yttrium oxyselenide (space group I4/mmm) by r²SCAN -> ω_max(Γ) of the simulation cell 630.2 cm-1
CsAgSiC (space group Ama2) by r²SCAN -> ω_max(Γ) of the simulation cell 1224 cm-1
Al2Ni (space group Fm-3m) by SevenNet-0 (machine-learned potential) -> ω_max(Γ) of the simulation cell 344.3 cm-1
LaO8V2Y (space group I-4m2) by LDA -> ω_max(Γ) of the simulation cell 897.0 cm-1, E_mix (ref. YVO4 and LaVO4, both I41/amd) 18.69 meV/atom
LaNi2Si2 (space group I4/mmm) by MACE-MPA-0 (machine-learned potential) -> ω_max(Γ) of the simulation cell 303.5 cm-1
GaPS3Se (space group P1) by PBEsol -> ω_max(Γ) of the simulation cell 553.6 cm-1
Br4ClI3Pb4 (space group Cm) by r2SCAN+rVV10 -> ω_max(Γ) of the simulation cell 152.4 cm-1
Ag2CuSc2 (space group I4/mmm) by PET-OMat-S (machine-learned potential) -> ω_max(Γ) of the simulation cell 224.0 cm-1
LuVSe4 (space group I41/a) by HSE06 -> ω_max(Γ) of the simulation cell 357.2 cm-1
langasite-type Al3Ca3O14Si2Ta by r²SCAN -> ω_max(Γ) of the simulation cell 1000 cm-1
cesium tin bromide (space group R-3c) by B3LYP -> ω_max(Γ) of the simulation cell 143.1 cm-1
indium vanadate (space group I41/amd) by r²SCAN -> ω_max(Γ) of the simulation cell 927.3 cm-1
Cu2NiPt (space group C2/m) by EAM (force field) -> ω_max(Γ) of the simulation cell 283.6 cm-1
Mg2PbSe3 (space group C2/m) by MACE-MPA-0+D3(BJ) (machine-learned potential) -> ω_max(Γ) of the simulation cell 311.3 cm-1
Cs2PbSb2 (space group Ibam) by LDA -> ω_max(Γ) of the simulation cell 151.8 cm-1
RbZnI3 (space group Cmc21) by r²SCAN -> ω_max(Γ) of the simulation cell 194.4 cm-1